PBEsol on r2SCAN geometries gives Pd_Cu substitutional defect in amorphous Cu50Ta50 (site-averaged) (remark: the same calculation in r2SCAN missed its lab check; a learned potential made the glass; only 2 sites gave a value; sites were chosen for an easy hop of the host's atom) a vacancy-hop activation energy relative to Cu self-diffusion (migration barrier difference minus binding energy) of -0.10 eV.